{"formula": "unsupported orthorhombic TiO₂(100) film (α-PbO₂ type, Pbcn, 6 cation layers)", "case": "Miller indices referred to a 4.5 × 5.5 × 4.9 Å cell, 1 HF adsorbed per 27 Å² surface cell on each side", "xc": "r2SCAN+rVV10", "remark": "not checked against measurements", "⟨d(F–cation)⟩ for surface F bound to 1 cation [Å]": 1.81, "mean Bader charge on surface fluorine atoms coordinated to 1 cation [e]": -0.67, "average metal–oxygen bond distance for surface O bonded to 2 cations [Å]": 1.82, "mean Bader charge of 2-coordinate oxygen at the surface [e]": -1.00, "average metal–oxygen bond distance for surface O bonded to 3 cations [Å]": 1.97, "mean Bader charge of 3-coordinate oxygen at the surface [e]": -1.17}
{"formula": "wurtzite ZnO(10-10) hydroxylated to 3.0 terminal and 3.0 bridging OH plus 3.0 adsorbed H₂O per nm²", "case": "C atom (in C4H13N2Si; bonded to 3 H and N; one of 4 alike) of the adsorbed product of the step O-H* + SiH(NMe2)3 → O-SiH(NMe2)2* + HNMe2, coverage 0.75 × 10¹⁴ cm⁻²", "xc": "r2SCAN+rVV10", "remark": "the product may have lower forms", "distance from C to its nearest bonded H neighbour [Å]": 1.09, "longest C–H bond [Å]": 1.10, "interatomic distance between bonded C and N atoms [Å]": 1.45, "height above the topmost non-hydrogen atom of the adsorbate-free surface [Å]": 1.8}
{"formula": "bixbyite indium oxide", "sg": "Ia-3", "case": "V_In–Mg_In pair, on In bonded to 6 O at 2.18 Å on average and In bonded to 6 O at 2.19 Å on average, magnetization 3 μB per cell at charge +1 and 2 μB per cell at charge 0", "xc": "DD-r2SCAN", "remark": "the same atoms are lower as another defect", "configuration coordinate displacement ΔQ for the +1/0 transition [amu^½ Å]": 3.06, "largest single-atom relaxation between charge states +1 and 0 [Å]": 0.17}
{"formula": "wurtzite AlN", "sg": "P63mc", "case": "Na on Al's site, net spin 2 μB at charge 0 and 1 μB at charge -1, in a metastable form at charge -1", "xc": "DD-r2SCAN + one-dimensional multiphonon theory with HSE06 coupling", "remark": "from an extrapolated curve; other routes probably dominate; such values missed their lab check badly, and real capture can be far faster", "hole capture cross section by direct multiphonon emission at 300 K for the defect in charge state -1 [cm²]": 5.4e-19}